Simulation summary

- tetragonal In9GaPb2 intermetallic (space group No. 123), (010) biaxial strain, ε = +1.5%: r2SCAN (remark: doubtful: the k-mesh, or the interpolation on it, may be too coarse) shortest Ga–X distance (X in the first shell) 3.134 Å, maximum first-shell Ga–neighbour separation r_max 3.585 Å, (010) out-of-plane strain -1.978 %
- monoclinic CuGaTe2 (copper gallium telluride) (space group No. 6): r2SCAN+D3(BJ) shortest Ga–X distance (X in the first shell) 2.627 Å, maximum first-shell Ga–neighbour separation r_max 2.710 Å
- monoclinic Al1 As7 Ga2 In5 P1 (space group No. 6): HSE06 shortest Ga–X distance (X in the first shell) 2.438 Å, maximum first-shell Ga–neighbour separation r_max 2.516 Å
- monoclinic Y2Mn2Ga2B (yttrium manganese gallium boride) (space group No. 12): r2SCAN shortest Ga–X distance (X in the first shell) 2.447 Å, maximum first-shell Ga–neighbour separation r_max 2.589 Å
- monoclinic Mg2Co2Ga3 intermetallic (space group No. 12): r2SCAN shortest Ga–X distance (X in the first shell) 2.324 Å, maximum first-shell Ga–neighbour separation r_max 3.155 Å
- monoclinic In6Al3GaP10 (indium aluminum gallium phosphide) (space group No. 6): HSE06 shortest Ga–X distance (X in the first shell) 2.361 Å, maximum first-shell Ga–neighbour separation r_max 2.447 Å
- monoclinic Al2 As1 Ga1 In3 N5 (space group No. 8): r2SCAN shortest Ga–X distance (X in the first shell) 2.039 Å, maximum first-shell Ga–neighbour separation r_max 2.322 Å
- Sb2Ga2Se3Te3 (space group P2/m): r2SCAN+D3(BJ) shortest Ga–X distance (X in the first shell) 2.538 Å, maximum first-shell Ga–neighbour separation r_max 2.987 Å
- monoclinic Y3ScGa2Se6 (yttrium scandium gallium selenide) (space group No. 8): r2SCAN shortest Ga–X distance (X in the first shell) 2.864 Å, maximum first-shell Ga–neighbour separation r_max 3.384 Å
- monoclinic PdGa2F8 (palladium gallium fluoride) (space group No. 12): r2SCAN+rVV10 shortest Ga–X distance (X in the first shell) 1.774 Å, maximum first-shell Ga–neighbour separation r_max 2.002 Å
- monoclinic Ga3 In3 P1 Sb5 (space group No. 6): r2SCAN shortest Ga–X distance (X in the first shell) 2.618 Å, maximum first-shell Ga–neighbour separation r_max 2.695 Å
- monoclinic W4CuAgGa2 intermetallic (space group No. 6): r2SCAN shortest Ga–X distance (X in the first shell) 2.605 Å, maximum first-shell Ga–neighbour separation r_max 3.175 Å